Calculated properties

Compound; Space group; Theory; Density [g/cm³]; Mean distance to the nearest neighbour [Å]; Lattice constant a [Å]; Lattice constant c [Å]; Mean distance from the Y site to its 16 nearest neighbours [Å]
YRu2P2; No. 139; r2SCAN meta-GGA; 7.537; 2.490; 4.032; 9.568; 3.112